Simulation summary

Calculations on ScGaO3 [R3c, rhombohedral] with r2SCAN yield a heat of formation of -2.92 eV/atom.

Calculations on La2SiO5 (lanthanum oxyorthosilicate) [P21/c, monoclinic] with QSGW yield a lowest direct quasiparticle bandgap at the QSGW level of 8.13 eV.